{"formula": "C15 TiCo2", "sg": "Fd-3m", "case": "Mg substituting for Ti, 1 in 8", "xc": "MACE-MPA-0 (machine-learned potential)", "substitution energy [eV]": 0.8}
{"formula": "Nb3Si2", "sg": "P4/mbm, tetragonal", "case": "strontium replacing niobium (6-fold site), site fraction 1/18", "xc": "GAM", "remark": "doubtful: it includes the strain energy of another functional's geometry", "substitution energy [eV]": 5.3}